Simulation summary

Formula, Case, Functional, Remark, Result
"Mo(110), with half a layer of O in threefold hollows (2×1)", "C atom (bonded to 3 H and C; 2.5 Å above the adsorbate-free surface's top heavy atom) of intact adsorbed acetylacetone (enol), coverage 0.89 per nm²", RPBE ΔSCF on r2SCAN+rVV10 geometries, "its lab check passed, but had no case like this; at best metastable, as a reacted form is lower", Fermi-referenced C 1s XPS binding energy calibrated to a single measured peak 284.93 eV
clean RuAl(110), "C atom (in C4H12N2Si; bonded to 3 H and N; one of 4 alike) of reacted SiH2(NMe2)2 (split into C4H12N2Si (on Al and Ru) and 2 × H (on Ru)), coverage 1.00 per nm²", r2SCAN ΔSCF on r2SCAN+rVV10 geometries, "its lab check passed, but had no case like this; other products may be lower; the hole is probably overscreened in this small cell; a charge-transfer final state, so the main line may lie higher", Fermi-referenced C 1s XPS binding energy calibrated to a single measured peak 285.81 eV
Si0.5Ge0.5(100)-(2×1) slab whose dimer atoms each carry one H, "C atom (in C2H6N; bonded to 3 H and N; one of 2 alike) of reacted Sn(NMe2)4 (split into C6H18N3Sn (on Ge) and C2H6N (on Si)), coverage 0.82 per nm²", r2SCAN ΔSCF on r2SCAN+rVV10 geometries, "its lab check passed, but had no case like this; one random arrangement of the alloy; other products may be lower", "EB(C 1s) (adsorbate-free surface E_vac = 0, calibrated to one experimental line) 289.80 eV"
amorphous SiO2 with 4.1 OH per nm², "C atom (bonded to 3 H and C; one of 3 alike) of intact adsorbed AlEt3, coverage 0.69 per nm²", HSE06 ΔSCF on r2SCAN+rVV10 geometries, "its lab check passed, but had no case like this; one small patch, and a learned potential made the glass; the surface is metastable, as it has a lower form; at best metastable, as a reacted form is lower", "EB(C 1s) (adsorbate-free surface E_vac = 0, calibrated to one experimental line) 289.63 eV"
a-HfO2 (6.7 F/nm²), "C atom (in C2H3O2; bonded to 3 H and C) of reacted acetic acid (split into C2H3O2 (on Hf) and H (on O)), coverage 0.84 per nm²", HSE06 ΔSCF on r2SCAN+rVV10 geometries, "its lab check passed, but had no case like this; one small patch, and a learned potential made the glass; the surface is metastable, as it has a lower form; other products may be lower", "EB(C 1s) (adsorbate-free surface E_vac = 0, calibrated to one experimental line) 291.16 eV"
hydroxylated α-Al2O3(0001) surface with 15.3 bridging OH groups per nm², "C atom (bonded to 3 H and Al) of intact adsorbed AlMe, coverage 0.73 per nm²", HSE06 ΔSCF on r2SCAN+rVV10 geometries, "its lab check passed, but had no case like this; at best metastable, as a reacted form is lower; a bond of the surface opens", "EB(C 1s) (adsorbate-free surface E_vac = 0, calibrated to one experimental line) 286.68 eV"
clean Rh(111) surface, "C atom (bonded to H, 2 C and Zr; one of 5 alike) of intact adsorbed ZrCp(NMe2)3, coverage 1.01 per nm²", RPBE ΔSCF on r2SCAN+rVV10 geometries, "its lab check passed, but had no case like this; the hole is probably overscreened in this small cell; a charge-transfer final state, so the main line may lie higher", Fermi-referenced C 1s XPS binding energy calibrated to a single measured peak 284.95 eV
Ru(0001) with 1 ML of H in fcc sites, "C atom (in C5H9N2, which has no bond to the surface; bonded to H, C and N; one of 2 alike) of reacted 1,3-dimethylimidazol-2-ylidene (turned into C5H9N2 (with H from the slab, with no bond to the surface)), coverage 0.99 per nm²", RPBE ΔSCF on r2SCAN+rVV10 geometries, "its lab check passed, but had no case like this; other products may be lower; the hole is probably overscreened in this small cell; a charge-transfer final state, so the main line may lie higher", Fermi-referenced C 1s XPS binding energy calibrated to a single measured peak 286.36 eV